DFT results

Compound & Space group & Case & Method & Result \\
\hline
SrLa2Ag & P4mm & neutral La-on-Sr antisite, 32-atom cell & r²SCAN & near-Fermi-level density of states (DOS, window half-width ≈ 0.4 eV) 1.166 states/eV per atom \\
KRhTe$_2$ & P$\bar{3}$m1 & - & GGA-PBEsol & mean atomic volume 27.5 Å³ per atom \\